DFT results

According to r²SCAN, CsCrS2 (R-3m) has a shear modulus (Hill average) of 36.36 GPa, a Young's modulus (Hill average) of 90.06 GPa, an elastic constant C11 of 112.8 GPa, an elastic constant C12 of 28.83 GPa, an elastic constant C13 of 29.21 GPa and an elastic constant C33 of 116.4 GPa.

At the Stillinger-Weber (force field) level, ordered Hg₀.₂₅Cd₀.₇₅S₀.₅Se₀.₅ (Pmm2) shows a shear modulus (Hill average) of 31.81 GPa, a Young's modulus (Hill average) of 80.61 GPa, a Poisson's ratio (Hill average) of 0.267, a longitudinal speed of sound in a polycrystal of 4.087 km/s, a transverse speed of sound in a polycrystal of 2.304 km/s and an elastic Debye temperature of 256.5 K.

According to SevenNet-l3i5 (machine-learned potential), Cu2CdZrSe4 (I-42m) has a shear modulus (Hill average) of 11.07 GPa, a Young's modulus (Hill average) of 31.08 GPa, an elastic constant C11 of 59.44 GPa, an elastic constant C12 of 51.27 GPa, an elastic constant C13 of 48.27 GPa and an elastic constant C33 of 68.02 GPa.

According to PBEsol, AlGa₂PAs₂ (Imm2) has a shear modulus (Hill average) of 43.82 GPa, a Young's modulus (Hill average) of 109.7 GPa, a Poisson's ratio (Hill average) of 0.252, a Vickers hardness (empirical estimate) of 6.617 GPa and a longitudinal speed of sound in a polycrystal of 5.537 km/s.

According to PET-MAD-S 1.6 (machine-learned potential), NbGe2 (I4/mmm) has a shear modulus (Hill average) of 132.7 GPa, a Young's modulus (Hill average) of 299.3 GPa, an elastic constant C11 of 245.0 GPa, an elastic constant C12 of 82.39 GPa, an elastic constant C13 of 49.78 GPa and an elastic constant C33 of 358.2 GPa.

At the PET-OMat-S (machine-learned potential) level, Al₅BP₆ (Cm) shows a shear modulus (Hill average) of 55.32 GPa and a Young's modulus (Hill average) of 137.8 GPa.

According to PBEsol, CaCl₂ (Fm3̄m) has a shear modulus (Hill average) of 14.93 GPa, a Young's modulus (Hill average) of 40.22 GPa, an elastic constant C11 of 94.73 GPa, an elastic constant C12 of 18.10 GPa and an elastic constant C44 of 6.97 GPa.

At the SevenNet-0 (machine-learned potential) level, Zr2N2O (I4/mmm) shows a shear modulus (Hill average) of 27.45 GPa, a Young's modulus (Hill average) of 77.01 GPa, a highest zone-centre vibration of the computed cell of 755.2 cm⁻¹, a Poisson's ratio (Hill average) of 0.403, a longitudinal speed of sound in a polycrystal of 6.396 km/s and a transverse speed of sound in a polycrystal of 2.583 km/s.

According to CHGNet 0.3.0 (machine-learned potential), IrSn2 (Fm-3m) has a shear modulus (Hill average) of 4.84 GPa, a Young's modulus (Hill average) of 14.31 GPa, an elastic constant C11 of 128.1 GPa, an elastic constant C12 of 102.3 GPa, an elastic constant C44 of 2.15 GPa and a Poisson's ratio (Hill average) of 0.478.

At the PET-MAD-S 1.6 (machine-learned potential) level, Ag2CuSn (Pmm2) shows a shear modulus (Hill average) of 23.49 GPa and a Young's modulus (Hill average) of 64.88 GPa.

At the PET-MAD-S 1.6 (machine-learned potential) level, Ti₄CN₃ (Pm3̄m) (under 7.5 GPa) shows a shear modulus (Hill average) of 175.0 GPa, a Young's modulus (Hill average) of 432.4 GPa, an elastic constant C11 of 610.7 GPa, an elastic constant C12 of 102.5 GPa, an elastic constant C44 of 135.9 GPa and a Poisson's ratio (Hill average) of 0.235.

According to EAM (force field), Fe₃CoPdAu (Amm2) has a shear modulus (Hill average) of 47.10 GPa and a Young's modulus (Hill average) of 128.4 GPa.